Calculations on the (0001) facet of YInTe₂ [R3̄m, rhombohedral] with r²SCAN+rVV10 yield an ionization energy of 3.88 eV. With perturbation theory (r²SCAN), we obtain for indium(II) sulfide [Pnnm, orthorhombic] (temperature: 600, bands: hse06, carriers: electrons, doping: 19) an electronic permittivity, as AMSET was given it of 7.8. Calculations on the (111) surface of Sc2Ti2MoIn [P4/mmm] with PBEsol yield a work function of 3.95 eV. Calculations on pyrite-type zinc diselenide with r²SCAN yield a density of 5.91 g/cm³, an energy above competing phases of 135 meV/atom and a cohesive energy of 2.61 eV/atom. Calculations on As [Cmce] with r²SCAN+D4 yield a net moment of 0.00 μB/atom. Calculations on SrHoNiH₅ [P2₁3, cubic] with r²SCAN (remark: 4f levels left out) yield a calculated least direct gap of 2.61 eV. With r²SCAN+rVV10, we obtain for Ba₃IrBi [Cmcm, orthorhombic] an energy of formation of -0.62 eV/atom. With r²SCAN+rVV10, we obtain for CsRb₃(SeH)₂I₂ [R3m, rhombohedral] an energy of formation of -1.19 eV/atom. Calculations on K₂Cu₃Se₃ [Cmc2₁, orthorhombic] with r²SCAN+rVV10 yield a shear modulus of 15 GPa and a Young's modulus of 39 GPa. Calculations on Sr3SnI2 [C2/m] (temperature: 300) with r²SCAN+rVV10 yield a lattice thermal conductivity in its best direction at 300 K by the Boltzmann equation in r2SCAN of 0.62 W/(m K), a mean lattice thermal conductivity with one isotope of each element at 300 K by the Boltzmann equation in r2SCAN of 0.56 W/(m K), a share of the heat-carrying phonons' scattering that is by four-phonon collisions at 300 K by the Boltzmann equation in r2SCAN of 20.0 %, a free path beyond which half of the heat is carried at 300 K by the Boltzmann equation in r2SCAN of 11.0 nm, a lattice thermal conductivity along a at 300 K by the Boltzmann equation in r2SCAN of 0.61 W/(m K) and a lattice thermal conductivity along b at 300 K by the Boltzmann equation in r2SCAN of 0.54 W/(m K). With Boltzmann equation in the hybrid HSE06, we obtain for filled skutterudite CeFe₄P₁₂ a mean width of the phonons, as a share of their frequency, at 300 K by the Boltzmann equation in HSE06 of 0.23 %. With HSE06, we obtain for Ni2(SeO3)F2 [Pnma] (temperature: 300) a share of the heat-carrying phonons' scattering that is by four-phonon collisions at 300 K by the Boltzmann equation in HSE06 of 3.9 % and a free path beyond which half of the heat is carried at 300 K by the Boltzmann equation in HSE06 of 36.9 nm. Calculations on Tl₃PbZrTe₄I [P4₁, tetragonal] with HSE06 yield a calculated least direct gap of 1.29 eV and a calculated band gap with spin-orbit coupling of 0.87 eV. With HSE06, we obtain for CuAuSiTe3 [P21] a calculated band gap of 0.88 eV. Calculations on ScHf₂ZrC₄ [R3̄m, rhombohedral] with r²SCAN yield a density of 8.84 g/cm³, an energy above competing phases of 56 meV/atom, a cohesive energy of 7.50 eV/atom and a states at Fermi level of 0.28 per eV per atom. With r²SCAN, we obtain for the (311) facet of cubic Laves phase LuCo₂ [Fd3̄m, cubic] a work function of 3.64 eV. With r²SCAN, we obtain for Na₃Co₃Ge₄O₁₄ [Cm, monoclinic] (temperature: 300) a lattice thermal conductivity along c at 300 K by the Boltzmann equation in r2SCAN of 2.32 W/(m K). With r²SCAN+U, we obtain for AgFePtO₄ [P2/m, monoclinic] a net moment of 0.00 μB/atom. With a fit to the RPA's screening (on r²SCAN's bands), we obtain for KNaCuAsO₄ [I4̄, tetragonal] an inverse range of the screening of 1.36 Å⁻¹. Calculations on the (112) surface of Ba5Sn3 [I4/mcm] (another cut) with r²SCAN yield a surface energy of 0.49 J/m2. Calculations on TlScSe2 [R-3m] (temperature: 900, bands: hse06, carriers: electrons, doping: 19) with perturbation theory (r²SCAN) yield an electronic permittivity, as AMSET was given it of 8.8. Calculations on IrSbSe [Pmn2₁, orthorhombic] with r²SCAN yield an energy of formation of -0.53 eV/atom. With r²SCAN+U, we obtain for ZrWO₄ [I4₁/amd, tetragonal] a net moment of 0.33 μB/atom. As measured, TiO2 (phase not stated) has a thermal conductivity of 8.48 W/(m K) (polycrystal, 300 K). With Boltzmann equation in r²SCAN, we obtain for titanium(IV) oxide(B) (temperature: 300) a mean lattice thermal conductivity at 300 K by the Boltzmann equation in r2SCAN of 8.59 W/(m K), a lattice thermal conductivity in r2SCAN at 300 K in the worst direction of 7.25 W/(m K), a ratio of the lattice thermal conductivity in r2SCAN at 300 K in the best direction to that in the worst of 1.5, a mean width of the phonons, as a share of their frequency, in r2SCAN at 300 K of 2.9 % and a share of the lattice thermal conductivity that is tunnelling between modes at 300 K by the Boltzmann equation in r2SCAN of 8.32 %. Calculations on MgSi₁₂C₁₂ [P3m1, trigonal] with HSE06 yield a calculated least direct gap of 3.93 eV, a density of 3.21 g/cm³ and an energy above competing phases of 22 meV/atom. With AMSET without the carriers' screening of phonons (r²SCAN's bands fitted to HSE06's, with spin-orbit coupling), we obtain for NaCu₂VO₄ [I4̄2m, tetragonal] (temperature: 600, bands: hse06, carriers: holes, doping: 19) a Seebeck coefficient with 10¹⁹ holes per cm³ at 600 K by AMSET of 587 μV/K, a peak power factor with holes at 600 K by AMSET of 6.6 μW/(cm K²), a peak power factor with holes at 600 K by AMSET along the best axis of 6.7 μW/(cm K²), a ratio of the best axis's peak power factor with holes at 600 K by AMSET to the worst axis's at that doping of 1.0 and a peak figure of merit with holes at 600 K for an assumed lattice of 0.34. With PBE0, we obtain for YZrTaO₆ [P312, trigonal] an energy of formation of -3.41 eV/atom. Calculations on NiSn₂ [Fm3̄m, cubic] with r²SCAN yield a net moment of 0.00 μB/atom. Calculations on the (201̄) facet of Zn₂I₃Cl₃ [C2, monoclinic] with r²SCAN yield a surface energy of 0.19 J/m2. Calculations on TcAlGe [P4/mmm, tetragonal] with r²SCAN yield a calculated band gap of 0.00 eV. Calculations on the (101) facet of Ti₅SiSb₂ [I4/mcm, tetragonal] with r²SCAN yield a surface energy of 1.66 J/m2. Calculations on MnFe₂Pt [P4/mmm, tetragonal] with r²SCAN yield a volume of 13.8 Å³/atom.